Relaxed structures from a DFT study of an O vacancy near the interface of Al2O3 on As-terminated GaAs(001)

They can include metastable forms and reference structures, such as a clean host or a free molecule. Learned potentials proposed many of the starting structures, and made any amorphous part.

A periodic cell (Al112As112Ga96H8O155, charge +1, net moment 1 μB), relaxed in HSE06:
483
Lattice="11.3358 11.3358 0 -11.3358 11.3358 0 -0.0883 -0.3394 31.3893" pbc="T T T"
As -1.744 3.466 0.078
As -7.714 14.833 0.205
As 3.654 14.866 0.224
As 1.15 6.495 0.271
As -3.792 7.343 0.279
As -1.799 14.709 0.252
As 1.156 17.845 0.291
As -3.789 18.652 0.311
As -10.476 11.74 0.372
As 0.899 11.761 0.378
H 0.075 5.446 0.511
H 0.089 16.791 0.544
As -1.016 21.352 0.544
As -0.978 10.04 0.556
As -6.488 10.14 0.734
As 4.877 10.154 0.709
As -4.768 11.905 0.892
As 6.579 11.923 0.904
Ga -2.764 5.313 1.402
Ga -2.781 16.646 1.479
Ga -0.172 2.528 1.635
Ga 2.746 5.252 1.674
Ga -0.132 13.829 1.73
Ga -5.959 13.999 1.712
Ga 5.399 14.029 1.725
Ga 2.754 16.599 1.692
Ga 0.062 8.075 1.79
Ga 0.047 19.409 1.803
Ga -5.432 8.175 1.867
Ga 5.898 8.185 1.871
Ga -8.583 11.022 1.875
Ga 2.781 11.025 1.872
Ga -2.746 10.937 2.069
Ga 8.584 10.94 2.075
As 4.249 6.734 3.04
As -4.293 15.3 3.014
As 7.077 15.322 2.999
As 1.342 3.853 3.141
As -1.477 6.694 3.106
As -1.476 18.03 3.138
As 4.254 18.076 3.052
As 1.462 9.487 3.237
As 1.363 15.198 3.172
As 1.443 20.825 3.245
As -7.21 12.508 3.265
As -1.398 12.467 3.338
As 4.148 12.513 3.263
As 9.939 12.498 3.297
As -4.185 9.538 3.439
As 7.15 9.539 3.446
Ga -5.694 16.663 4.517
Ga 5.66 16.665 4.511
Ga -0.05 5.3 4.552
Ga 2.881 8.071 4.614
Ga -5.727 11.043 4.648
Ga -2.933 13.909 4.587
Ga 8.412 13.917 4.577
Ga -0.048 16.633 4.574
Ga 2.877 19.413 4.617
Ga 0.005 22.31 4.638
Ga -2.774 8.048 4.713
Ga 0.018 10.947 4.651
Ga 5.615 11.046 4.654
Ga -8.619 13.875 4.687
Ga 2.737 13.867 4.697
Ga -2.781 19.389 4.728
As -1.473 3.934 6.025
As -4.295 6.69 6.047
As 1.401 6.689 5.999
As -7.114 9.569 6.035
As 4.224 9.567 6.032
As -4.29 12.454 6.033
As 7.055 12.462 6.029
As -7.116 15.287 6.008
As -1.479 15.264 6.03
As 4.234 15.29 6.007
As -4.303 18.021 6.048
As 1.405 18.029 6.006
As -1.395 9.541 6.07
As -9.96 12.395 6.086
As 1.382 12.388 6.084
As -1.396 20.891 6.066
Ga -5.685 8.163 7.45
Ga 5.649 8.162 7.45
Ga -2.855 10.996 7.434
Ga 8.48 11.001 7.437
Ga -5.714 13.864 7.444
Ga 5.628 13.865 7.443
Ga -0.067 2.49 7.457
Ga -2.873 5.311 7.485
Ga 2.808 5.325 7.47
Ga 0.023 8.122 7.454
Ga -8.524 10.979 7.485
Ga 2.815 10.976 7.483
Ga -0.065 13.818 7.452
Ga -2.877 16.645 7.486
Ga 2.814 16.659 7.468
Ga 0.021 19.466 7.451
As 1.375 3.898 8.872
As -1.435 6.745 8.865
As 4.222 6.764 8.877
As 1.399 9.547 8.884
As -4.269 9.582 8.867
As 7.065 9.581 8.863
As -7.101 12.428 8.869
As -1.46 12.405 8.885
As 4.237 12.427 8.863
As 9.874 12.408 8.888
As -4.295 15.238 8.895
As 1.376 15.23 8.864
As 7.041 15.241 8.895
As -1.436 18.08 8.859
As 4.221 18.1 8.878
As 1.396 20.884 8.887
Ga -0.043 5.321 10.291
Ga -2.849 8.158 10.289
Ga 2.81 8.161 10.322
Ga -5.67 11.026 10.29
Ga -0.039 10.957 10.284
Ga 5.663 11.024 10.285
Ga -8.532 13.827 10.297
Ga -2.877 13.822 10.31
Ga 2.804 13.824 10.29
Ga 8.452 13.822 10.31
Ga -0.047 16.647 10.283
Ga -5.691 16.692 10.294
Ga 5.642 16.693 10.293
Ga -2.852 19.49 10.284
Ga 2.804 19.492 10.324
Ga -0.043 22.292 10.288
As -1.505 3.951 11.708
As -4.256 6.745 11.726
As 1.385 6.72 11.718
As -7.112 9.621 11.688
As -1.468 9.569 11.736
As 4.232 9.618 11.691
As -9.954 12.376 11.678
As 1.388 12.374 11.676
As -7.111 15.284 11.697
As -1.498 15.281 11.718
As 4.219 15.284 11.695
As 1.373 18.044 11.715
As -4.247 18.073 11.728
As -1.478 20.901 11.732
As -4.251 12.406 11.756
As 7.075 12.403 11.753
Ga -0.097 2.458 13.009
Ga -0.086 13.784 13.019
Ga -0.069 8.104 13.118
Ga -5.663 8.23 13.063
Ga 5.685 8.225 13.066
Ga -8.513 11.019 13.145
Ga 2.833 11.021 13.142
Ga -5.649 13.914 13.099
Ga 5.679 13.913 13.096
Ga -0.094 19.419 13.111
Ga -2.895 5.333 13.236
Ga 2.8 5.321 13.16
Ga -2.842 10.987 13.22
Ga 8.478 10.979 13.217
Ga 2.785 16.645 13.159
Ga -2.893 16.658 13.251
As 1.342 3.787 14.425
As 4.306 6.81 14.484
As 1.386 9.523 14.484
As 9.926 12.443 14.541
As 4.248 12.544 14.491
As -7.092 12.553 14.481
As 1.353 15.101 14.455
As 4.269 18.161 14.479
As 1.346 20.852 14.456
As 7.025 9.542 14.62
As -4.32 9.559 14.609
As -1.373 12.425 14.566
As -1.428 6.729 14.653
As -4.301 15.215 14.697
As 7.029 15.228 14.68
As -1.44 18.06 14.677
Ga -0.115 5.047 15.915
Ga 2.838 8.164 15.892
Ga -5.692 11.159 15.9
Ga 5.667 11.159 15.897
Ga -0.13 16.361 15.922
Ga 2.792 19.515 15.887
Ga 0.062 22.322 15.908
Ga 0.102 10.967 15.962
Ga -8.556 13.867 15.978
Ga 2.814 13.855 16.015
Ga -5.847 16.649 16.027
Ga 5.469 16.656 15.985
Ga -2.807 8.223 16.072
Ga -2.796 13.76 16.104
Ga 8.523 13.777 16.1
Ga -2.826 19.539 16.133
As 1.931 6.076 16.977
As 1.919 17.398 16.995
As -1.837 10.173 17.119
As 3.715 10.217 17.145
As 9.479 10.195 17.113
As -7.717 10.266 17.082
As 3.674 4.369 17.428
As -4.283 6.678 17.433
As -9.517 11.981 17.376
As 3.695 15.72 17.442
As -1.224 3.601 17.524
As 1.918 11.936 17.459
As -1.215 14.909 17.542
As -4.295 17.995 17.514
As -4.302 12.349 17.582
As 7.02 12.375 17.576
H -5.382 13.439 17.801
H 5.927 13.465 17.77
H 1.503 6.39 18.381
H 1.454 17.651 18.408
Al -2.673 5.214 18.573
Al -2.675 16.514 18.605
Al -1.277 9.9 19.363
Al 9.967 9.887 19.373
Al -7.134 10.45 19.381
Al -5.015 7.537 19.542
Al 4.368 10.328 19.453
O -1.627 6.125 19.663
Al 6.337 7.43 19.71
O -1.608 17.42 19.674
O -6.271 8.914 19.787
O -0.519 19.707 19.901
O -0.54 8.404 20.03
O 5.279 8.884 19.981
O 8.368 10.195 20.127
O 0.286 10.665 20.101
O -6.068 11.744 20.094
O 5.26 11.786 20.125
O -3.187 4.375 20.163
O 2.077 7.413 20.231
O -2.872 10.22 20.163
O -8.765 10.307 20.165
Al -4.1 11.49 20.243
O -3.179 15.663 20.207
O 2.134 18.89 20.165
O -6.334 6.508 20.328
O 4.921 6.469 20.346
O 2.898 9.711 20.251
Al 7.222 11.521 20.3
Al 1.378 12.085 20.309
O -8.645 13.327 20.307
O 2.681 13.454 20.283
Al 1.095 20.461 20.332
O 0.031 22.026 20.331
Al 1.169 9.042 20.375
Al -9.897 11.928 20.395
Al -7.498 7.864 20.49
O 0.22 1.981 20.622
Al 3.783 7.96 20.559
O 8.173 12.999 20.629
Al 4.403 13.302 20.623
O -5.924 14.698 20.554
O 5.427 14.793 20.587
O 0.33 4.64 20.662
O 7.744 7.748 20.737
O -3.696 7.79 20.687
O -3.172 12.952 20.706
Al -6.936 13.227 20.664
O 0.175 13.365 20.683
O 0.365 16.043 20.689
O 2.806 4.646 20.848
Al 1.572 17.316 20.835
Al -1.466 4.762 20.891
Al 1.549 5.882 20.876
Al -1.826 7.414 20.873
Al -4.17 14.455 20.929
Al 7.207 14.492 20.904
Al -1.471 16.095 20.927
O 2.861 16.088 20.908
Al -1.78 18.762 20.86
Al 1.51 3.276 20.959
Al 1.506 14.687 21.008
Al 4.536 4.926 21.17
Al 4.593 16.322 21.158
Al -1.394 1.674 21.287
Al -1.423 12.973 21.381
Al -3.555 9.197 21.812
Al 7.851 9.246 21.794
O -1.689 3.279 22.062
O -1.631 6.044 22.144
O -4.263 10.808 22.125
O 7.178 10.928 22.127
O -1.689 14.603 22.122
O -1.612 17.419 22.137
O -1.761 20.25 22.123
O 0.994 20.429 22.111
O -7.6 8.106 22.232
O -1.876 8.793 22.178
O 0.98 9.068 22.181
O 1.862 11.936 22.164
O 3.712 7.888 22.346
O -9.633 11.931 22.278
O -1.14 11.575 22.448
O -6.968 12.943 22.422
O 4.418 13.118 22.396
Al -0.458 21.464 22.4
Al -0.55 9.905 22.501
O 10.105 11.742 22.488
O 1.353 6.374 22.594
O 1.467 17.765 22.562
O -4.425 14.251 22.719
O 6.951 14.344 22.693
O 4.938 16.924 22.828
O 1.481 3.439 22.905
O 4.822 5.004 22.854
O 1.449 14.768 22.895
Al 2.072 7.956 23.008
Al -8.02 11.581 23.03
Al 3.453 11.715 22.968
Al 2.079 19.392 22.966
Al -6.223 7.374 23.072
O 6.727 8.506 23.131
O 4.33 10.322 23.058
O -4.648 8.177 23.224
Al 4.986 8.789 23.2
Al -2.764 3.061 23.44
Al 1.305 1.796 23.546
Al 1.385 13.083 23.485
Al -2.817 14.403 23.469
Al -5.868 13.64 23.605
Al 5.541 13.722 23.613
Al -3.872 11.458 23.735
Al 1.319 16.407 23.714
Al 1.405 5.039 23.753
Al 7.536 11.491 23.761
Al -1.801 17.298 23.846
Al -1.636 5.863 23.869
O -2.721 12.808 24.123
O 8.605 12.864 24.219
O -0.133 21.687 24.196
O -0.396 9.965 24.323
O -2.7 4.481 24.422
O -5.359 12.107 24.425
O 6.043 12.211 24.44
O 2.774 12.457 24.438
O -2.804 15.866 24.39
O -2.244 7.393 24.458
O -2.745 10.366 24.53
Al -1.358 11.657 24.531
Al 10.036 11.741 24.546
O -8.645 12.472 24.481
O 0.019 12.85 24.5
O -2.556 18.734 24.471
O -0.073 1.815 24.603
Al 4.659 5.134 24.582
O 8.675 10.398 24.587
O -0.238 16.781 24.559
O 2.039 19.897 24.635
O -0.14 5.305 24.678
O 2.775 5.591 24.699
O -6.845 7.297 24.694
O 2.137 8.574 24.664
Al 4.622 16.727 24.747
Al -4.025 7.536 24.795
Al 6.822 7.64 24.778
O 4.976 14.88 24.771
O 2.639 16.712 24.784
O 4.992 8.171 24.869
O -6.416 14.657 24.891
O -4.956 17.272 25.082
O -4.762 5.988 25.158
Al -1.9 8.963 25.297
Al -2.184 20.218 25.376
Al 0.826 20.951 25.437
Al 0.838 9.487 25.492
Al -7.736 8.542 25.597
Al 3.62 8.881 25.749
O -6.778 9.942 25.67
Al -3.675 4.84 25.909
Al -3.749 16.246 25.883
O 4.186 10.525 26.015
Al -5.816 11.318 25.998
Al 5.573 11.595 26.051
O -3.486 8.506 26.218
Al 2.824 11.92 26.153
Al -8.687 12.071 26.2
O 7.594 8.495 26.268
Al -0.024 13.231 26.254
Al -0.528 16.341 26.303
O -0.577 20.133 26.307
Al -0.119 2.041 26.374
O -0.455 8.665 26.432
O -9.486 10.562 26.425
O 1.743 10.564 26.403
Al -0.468 5.119 26.502
O 4.272 5.078 26.49
Al 2.777 5.966 26.488
O -1.074 11.785 26.472
O 10.247 11.892 26.513
O -0.806 14.699 26.48
Al 4.797 14.748 26.628
O 4.249 16.43 26.554
Al 2.653 17.173 26.552
O -2.243 5.66 26.663
O -7.003 12.509 26.747
O 4.462 12.864 26.724
Al -6.501 14.763 26.674
O -2.254 16.939 26.69
O 1.596 2.035 26.843
O 1.673 13.262 26.785
O -4.4 11.223 26.919
O 6.975 11.321 26.934
O -4.7 15.111 26.922
O 6.621 15.096 26.906
O 3.031 18.904 26.945
O -0.785 3.494 27.009
O 1.149 5.592 27.036
O 3.181 7.671 26.962
O 0.994 16.835 27.056
Al -3.523 8.413 27.949
Al 7.701 8.335 27.994
Al -0.254 20.006 28.123
Al -0.156 8.67 28.221
Al -1.033 11.643 28.26
Al 10.269 11.631 28.28
O -7.353 14.427 28.278
O 3.899 14.508 28.336
Al -2.464 5.706 28.442
O -3.901 6.763 28.454
Al 1.557 13.642 28.542
Al -2.47 16.886 28.464
O -3.883 17.998 28.5
Al 1.525 2.283 28.632
Al -4.412 11.368 28.625
Al 6.926 11.481 28.643
Al -6.904 12.639 28.631
O -1.962 19.924 28.626
O -1.871 8.558 28.689
O 0.208 10.363 28.711
Al 4.443 12.773 28.694
O -0.256 13.167 28.696
Al -4.506 14.801 28.713
Al 6.811 14.914 28.71
O 0.967 18.904 28.705
Al 2.879 19.006 28.73
O 0.146 21.669 28.667
O -0.237 1.76 28.783
O -0.772 5.513 28.804
O 1.112 7.604 28.771
Al 3.004 7.692 28.772
O -2.865 4.063 28.882
O -5.087 13.15 28.897
O -2.847 15.243 28.928
O 2.854 17.163 28.95
Al 1.07 5.712 28.97
O 2.961 5.83 28.982
O -6.237 11.014 28.984
O 5.128 11.124 28.968
O -8.732 12.234 29.021
O 2.639 12.266 29.009
O 6.264 13.259 28.951
O -0.84 16.715 29.018
Al 0.963 17.008 28.963
Al -0.855 3.579 29.147
O -2.54 11.305 29.102
O 8.75 11.3 29.119
O 1.049 3.86 29.199
O -4.195 9.489 29.195
O 7.039 9.47 29.218
O 4.856 7.744 29.293
O -6.57 7.752 29.281
O 2.999 9.435 29.347
O 1.046 15.158 29.264
O -8.471 9.389 29.365
O -5.615 16.131 29.387
O 5.688 16.221 29.362
Al 3.965 4.41 29.535
Al -9.624 10.733 29.533
Al 1.804 10.749 29.539
Al -0.829 14.859 29.486
Al 3.932 15.815 29.557
Al 6.127 6.512 29.742
Al -5.227 6.6 29.695
Al -6.675 9.496 29.739
Al 4.839 9.531 29.698
Al -2.535 9.696 29.982
Al 8.736 9.679 29.978
H -4.503 11.747 30.822
H 6.872 11.753 30.837

A periodic cell (Al112As112Ga96H8O155), relaxed in HSE06:
483
Lattice="11.3358 11.3358 0 -11.3358 11.3358 0 -0.0883 -0.3394 31.3893" pbc="T T T"
As -1.701 3.482 0.028
As -1.703 14.814 0.035
As 1.121 6.527 0.251
As -3.79 7.336 0.303
As -7.711 14.87 0.263
As 3.625 14.869 0.263
As 1.115 17.854 0.257
As -3.796 18.669 0.309
As 0.864 11.744 0.376
As -10.466 11.751 0.379
H 0.05 5.472 0.493
H 0.044 16.801 0.505
As -1.009 21.372 0.548
As -1.011 10.024 0.55
As -6.473 10.158 0.74
As 4.861 10.161 0.734
As -4.77 11.93 0.92
As 6.565 11.933 0.908
Ga -2.752 5.297 1.387
Ga -2.757 16.631 1.389
Ga -0.17 2.541 1.624
Ga -0.171 13.873 1.626
Ga 2.707 5.288 1.69
Ga -5.957 14.025 1.746
Ga 5.379 14.025 1.744
Ga 2.709 16.621 1.691
Ga 0.044 8.072 1.799
Ga 0.041 19.41 1.796
Ga -5.436 8.183 1.875
Ga 5.895 8.185 1.876
Ga -8.579 11.028 1.878
Ga 2.756 11.029 1.874
Ga -2.758 10.945 2.074
Ga 8.576 10.951 2.071
As 4.235 6.75 3.048
As -4.264 15.32 2.996
As 7.073 15.322 2.992
As 4.237 18.085 3.047
As -1.49 6.688 3.114
As -1.493 18.025 3.113
As 1.325 3.865 3.153
As 1.444 9.492 3.242
As 1.325 15.2 3.153
As 1.441 20.827 3.241
As -7.211 12.512 3.277
As -1.399 12.506 3.291
As 4.124 12.512 3.274
As 9.936 12.51 3.289
As 7.144 9.548 3.446
As -4.189 9.543 3.45
Ga -5.686 16.672 4.502
Ga 5.651 16.671 4.501
Ga -0.064 5.304 4.566
Ga 2.869 8.082 4.622
Ga 0.004 10.978 4.63
Ga -2.931 13.916 4.577
Ga 8.405 13.919 4.576
Ga -0.065 16.64 4.563
Ga 2.869 19.417 4.62
Ga 0.001 22.315 4.628
Ga -2.781 8.05 4.719
Ga -5.731 11.046 4.658
Ga 5.604 11.049 4.656
Ga -8.624 13.886 4.688
Ga 2.712 13.885 4.687
Ga -2.783 19.389 4.716
As -1.484 3.933 6.033
As -4.305 6.69 6.048
As 1.395 6.693 6.005
As -7.121 9.57 6.04
As 4.216 9.572 6.039
As -4.287 12.462 6.031
As 7.048 12.464 6.029
As -7.11 15.295 6.001
As -1.484 15.269 6.032
As 4.226 15.294 6
As -4.305 18.028 6.047
As 1.395 18.028 6.004
As -1.397 9.556 6.06
As -9.965 12.398 6.082
As 1.372 12.398 6.082
As -1.399 20.893 6.058
Ga -2.858 10.999 7.434
Ga 8.476 11.001 7.433
Ga -5.715 13.868 7.442
Ga 5.62 13.868 7.442
Ga 0.017 19.469 7.45
Ga -0.073 2.488 7.457
Ga -2.883 5.311 7.489
Ga 2.809 5.327 7.468
Ga 0.018 8.133 7.452
Ga -5.692 8.162 7.454
Ga 5.643 8.164 7.453
Ga -8.531 10.983 7.485
Ga 2.806 10.983 7.485
Ga -0.072 13.824 7.456
Ga -2.882 16.648 7.487
Ga 2.809 16.662 7.466
As 1.375 3.895 8.867
As -1.439 6.746 8.861
As 4.218 6.763 8.882
As 1.396 9.549 8.889
As -4.271 9.581 8.865
As 7.063 9.583 8.864
As -7.103 12.429 8.866
As -1.463 12.405 8.889
As 4.234 12.428 8.867
As 9.87 12.406 8.889
As -4.299 15.239 8.898
As 1.376 15.23 8.867
As 7.036 15.238 8.898
As -1.439 18.082 8.861
As 4.218 18.096 8.882
As 1.394 20.884 8.889
Ga -0.047 5.314 10.288
Ga -2.854 8.155 10.289
Ga 2.806 8.158 10.329
Ga -5.672 11.024 10.289
Ga -0.043 10.956 10.291
Ga 5.663 11.025 10.291
Ga -8.534 13.825 10.297
Ga -2.882 13.821 10.315
Ga 2.802 13.824 10.298
Ga 8.451 13.821 10.317
Ga -0.046 16.649 10.286
Ga -5.695 16.69 10.299
Ga 5.64 16.687 10.302
Ga -2.856 19.492 10.288
Ga 2.805 19.491 10.327
Ga -0.045 22.291 10.29
As -1.503 3.948 11.718
As -4.252 6.737 11.73
As 1.378 6.707 11.719
As -7.102 9.613 11.692
As -1.473 9.562 11.736
As 4.234 9.614 11.696
As -9.952 12.372 11.678
As 1.385 12.371 11.681
As -7.112 15.278 11.7
As -1.502 15.283 11.717
As 4.224 15.273 11.704
As 1.378 18.041 11.719
As -4.253 18.075 11.731
As -1.478 20.9 11.735
As -4.256 12.4 11.758
As 7.077 12.402 11.762
Ga -0.093 2.45 13.02
Ga -0.092 13.785 13.021
Ga -0.085 8.084 13.119
Ga -5.653 8.221 13.077
Ga 5.684 8.223 13.081
Ga -8.508 11.011 13.142
Ga 2.829 11.011 13.148
Ga -5.653 13.905 13.107
Ga 5.68 13.903 13.117
Ga -0.089 19.42 13.112
Ga 2.798 5.311 13.165
Ga -2.849 10.977 13.223
Ga 8.484 10.979 13.227
Ga 2.796 16.643 13.166
Ga -2.896 5.328 13.254
Ga -2.896 16.665 13.251
As 1.356 3.771 14.44
As 1.353 15.105 14.445
As 4.29 6.811 14.496
As 1.372 9.499 14.464
As -7.087 12.531 14.488
As 4.247 12.528 14.502
As 4.292 18.142 14.492
As 1.365 20.837 14.454
As -4.304 9.539 14.626
As 7.029 9.545 14.633
As -1.39 12.424 14.556
As 9.944 12.427 14.557
As -1.44 6.729 14.68
As -4.303 15.221 14.694
As 7.033 15.222 14.701
As -1.441 18.066 14.676
Ga -0.115 5.034 15.914
Ga 2.826 8.175 15.907
Ga 0.102 10.967 15.923
Ga -5.682 11.136 15.905
Ga 5.651 11.135 15.926
Ga -0.122 16.371 15.915
Ga 2.816 19.503 15.887
Ga 0.104 22.306 15.919
Ga -8.548 13.832 15.998
Ga 2.785 13.834 16.008
Ga -5.852 16.65 16.027
Ga 5.485 16.652 16.033
Ga -2.807 8.225 16.145
Ga -2.804 13.764 16.103
Ga 8.533 13.765 16.112
Ga -2.804 19.564 16.141
As 1.928 6.064 16.997
As 1.921 17.403 16.994
As -7.666 10.202 17.116
As -1.796 10.179 17.156
As 3.678 10.202 17.161
As 9.543 10.18 17.156
As 3.681 4.362 17.436
As -9.469 11.932 17.401
As 1.86 11.929 17.412
As 3.676 15.704 17.44
As -1.203 3.589 17.526
As -4.286 6.674 17.532
As -1.213 14.923 17.524
As -4.288 18.012 17.517
As -4.308 12.354 17.559
As 7.033 12.356 17.575
H -5.401 13.435 17.755
H 5.938 13.438 17.767
H 1.467 6.334 18.412
H 1.467 17.688 18.407
Al -2.631 5.207 18.602
Al -2.646 16.536 18.602
Al -1.312 9.841 19.421
Al -7.101 10.251 19.443
Al -1.299 21.178 19.419
Al 4.225 10.249 19.51
O -1.602 6.115 19.71
Al -4.956 7.39 19.748
Al 6.379 7.377 19.732
O -1.607 17.441 19.701
O -0.455 8.333 19.96
O -6.269 8.735 19.972
O 5.043 8.708 20.012
O -0.448 19.661 19.952
O -2.948 10.124 20.116
O 8.409 10.13 20.129
O -6.039 11.595 20.075
O 5.295 11.613 20.1
O -3.149 4.336 20.164
O -8.743 10.264 20.189
O 2.557 10.29 20.187
Al -4.065 11.474 20.241
O -3.166 15.677 20.17
O 2.216 7.47 20.251
Al 7.275 11.465 20.281
O -8.605 13.299 20.305
O 2.723 13.31 20.273
O 2.236 18.81 20.251
Al 1.172 9.061 20.408
O 0.051 10.649 20.429
Al 1.474 11.896 20.416
O -5.869 14.543 20.448
O 5.476 14.581 20.43
Al 1.181 20.385 20.402
O 0.077 21.97 20.426
O 5.114 6.237 20.47
O -6.24 6.287 20.515
Al -9.826 11.866 20.483
O -3.072 12.943 20.544
O 0.353 4.604 20.646
O 8.266 12.936 20.578
Al -6.896 13.08 20.617
Al 4.439 13.123 20.581
O 0.256 13.292 20.611
O 0.358 15.966 20.639
O 0.287 1.922 20.683
Al 3.926 7.533 20.713
Al -7.398 7.615 20.738
O 2.835 4.663 20.811
Al 1.541 5.886 20.802
O -3.614 7.747 20.827
O 7.73 7.743 20.792
Al -4.093 14.393 20.827
Al 7.248 14.399 20.819
O 2.842 15.99 20.811
Al 1.566 17.228 20.798
Al -1.452 4.761 20.936
Al -1.762 7.429 20.933
Al 1.53 14.59 20.95
Al -1.451 16.094 20.931
Al -1.756 18.753 20.918
Al 1.541 3.244 20.97
Al 4.582 4.667 21.133
Al 4.586 16.032 21.14
Al -1.346 1.659 21.319
Al -1.356 12.998 21.285
Al 7.863 9.239 21.855
Al -3.486 9.269 21.854
O -1.645 3.273 22.08
O -1.751 8.922 22.145
O 7.207 10.922 22.118
O -4.133 10.967 22.093
O -1.651 14.604 22.068
O -1.746 20.225 22.145
O -1.596 6.063 22.179
O 1.04 9.032 22.18
O -1.591 17.393 22.179
O 1.032 20.361 22.175
O -9.461 11.837 22.32
O 1.768 11.951 22.288
O 3.758 7.716 22.446
O -7.595 7.987 22.435
Al -0.413 10.13 22.384
O -6.897 12.908 22.375
O 4.396 13.032 22.352
Al -0.418 21.433 22.385
O 1.331 6.341 22.52
O -1.2 11.749 22.502
O 10.141 11.715 22.505
O 1.374 17.693 22.518
O -4.33 14.218 22.603
O 7.005 14.242 22.594
O 1.53 3.396 22.906
O 1.474 14.772 22.898
O -6.509 15.805 22.851
O 4.836 15.862 22.856
Al 2.063 7.894 23.019
O 4.135 10.242 22.96
Al 3.399 11.725 23.022
Al 2.058 19.256 23.036
Al -7.789 11.492 23.087
O 6.674 8.524 23.165
O -4.732 8.677 23.174
Al 4.934 8.81 23.27
Al -6.483 9.158 23.299
Al -2.779 3.078 23.423
Al -5.901 13.909 23.442
Al 5.446 13.944 23.444
Al -2.771 14.395 23.422
Al 1.466 1.723 23.567
Al 1.336 13.126 23.574
Al 1.315 5.021 23.703
Al -3.808 11.563 23.739
Al 7.529 11.573 23.743
Al 1.314 16.386 23.709
Al -1.81 5.946 23.901
Al -1.799 17.272 23.902
O -0.121 10.347 24.183
O -2.699 12.888 24.245
O 8.664 12.896 24.223
O -0.151 21.629 24.189
O -2.88 4.536 24.354
O -2.608 7.406 24.424
O -5.32 12.214 24.385
O 6.029 12.282 24.362
O -2.846 15.848 24.363
Al -1.287 11.748 24.541
Al 10.07 11.742 24.508
O -8.5 12.384 24.509
O 2.737 12.467 24.496
O -2.581 18.73 24.46
O 0.05 1.741 24.58
Al 4.605 5.028 24.583
O -0.243 5.348 24.636
O 2.767 5.579 24.58
O -2.67 10.422 24.557
O 8.656 10.426 24.562
O -0.035 13.138 24.622
Al 4.594 16.394 24.585
O 2.763 16.942 24.589
O 2.053 8.469 24.671
O -0.234 16.703 24.65
O 2.033 19.809 24.691
Al -4.697 7.741 24.776
Al 6.737 7.669 24.816
O 4.928 8.249 24.94
O -6.464 8.349 24.906
O 4.97 14.665 24.948
O -5.094 5.991 25.005
O -6.344 14.637 24.955
O -5.054 17.268 25.007
Al -2.245 8.882 25.321
Al -2.219 20.233 25.332
Al 0.774 9.515 25.386
Al 0.763 20.851 25.41
Al -3.864 4.95 25.816
Al -7.888 9.027 25.844
Al 3.478 9.009 25.799
Al -3.839 16.233 25.829
O 4.248 10.602 25.947
Al -5.7 11.695 26.038
Al 5.611 11.706 25.988
O -7.067 10.592 26.051
O -3.796 8.527 26.241
Al -8.45 11.87 26.214
Al 2.855 11.877 26.179
O 7.577 8.52 26.261
O -0.62 8.751 26.271
O -0.615 20.088 26.304
Al 0.017 1.976 26.35
Al 2.744 6.028 26.362
O -9.406 10.325 26.388
O 1.918 10.333 26.379
Al -0.018 13.316 26.402
Al 2.735 17.37 26.377
O 4.155 5.026 26.468
Al -0.508 5.11 26.471
O -1.032 11.852 26.512
O 10.331 11.856 26.491
O 4.144 16.371 26.479
Al -0.511 16.455 26.488
O -2.342 5.625 26.583
O -2.344 16.95 26.601
Al -6.583 14.72 26.729
Al 4.74 14.728 26.721
O 1.732 1.861 26.811
O 4.462 12.858 26.826
O 1.709 13.196 26.822
O -0.692 3.45 26.934
O 1.146 5.612 26.939
O 6.983 11.394 26.92
O -6.847 12.861 26.854
O 6.556 15.209 26.949
O 3.176 7.678 26.954
O -4.321 11.403 26.962
O -0.711 14.802 26.973
O -4.77 15.184 26.968
O 1.141 16.951 26.957
O 3.174 19.012 26.972
Al -3.63 8.408 27.967
Al 7.722 8.408 27.987
Al -0.223 8.687 28.087
Al -0.217 20.023 28.116
Al -1.007 11.647 28.281
Al 10.345 11.662 28.26
Al -2.498 5.652 28.359
O -7.561 14.496 28.421
O 3.779 14.492 28.415
Al -2.5 16.992 28.377
O -3.906 6.739 28.474
O -3.904 18.08 28.489
Al 1.732 2.359 28.556
O -0.778 5.504 28.623
O -1.933 8.605 28.597
Al 6.947 11.474 28.631
Al 1.724 13.69 28.564
O -0.78 16.853 28.644
O -1.923 19.942 28.625
O -0.113 1.774 28.728
O 1.04 7.621 28.658
Al 2.963 7.713 28.744
O 0.197 10.338 28.657
Al -4.382 11.479 28.672
Al 4.454 12.739 28.73
O -0.127 13.104 28.724
Al -4.519 14.921 28.74
Al 6.818 14.919 28.715
O 1.047 18.959 28.683
O 0.205 21.682 28.659
Al -6.874 12.746 28.755
Al 2.967 19.044 28.764
O -2.848 4.025 28.863
Al 1.056 5.741 28.866
O -2.852 15.369 28.885
Al 1.055 17.075 28.89
O -6.18 11.112 29.023
O 5.147 11.105 28.995
O -5.088 13.28 29.004
O 6.246 13.274 28.965
Al -0.772 3.537 29.051
O 1.079 3.901 29.122
O 2.915 5.905 29.056
O -2.525 11.341 29.133
O 8.814 11.358 29.092
O -8.661 12.229 29.057
O 2.669 12.229 29.063
Al -0.781 14.876 29.055
O 1.073 15.231 29.132
O 2.916 17.235 29.07
O -4.228 9.527 29.216
O 7.12 9.547 29.211
O -6.491 7.794 29.291
O 4.844 7.802 29.283
O -8.385 9.434 29.373
O 2.941 9.432 29.365
O -5.67 16.21 29.399
O 5.672 16.203 29.396
Al 1.752 10.75 29.549
Al 3.908 4.5 29.623
Al -9.575 10.753 29.555
Al 3.915 15.829 29.623
Al -5.219 6.578 29.731
Al 6.11 6.585 29.736
Al -6.57 9.55 29.737
Al 4.752 9.555 29.732
Al 8.805 9.744 29.947
Al -2.54 9.708 29.953
H 6.855 11.769 30.843
H -4.471 11.763 30.857
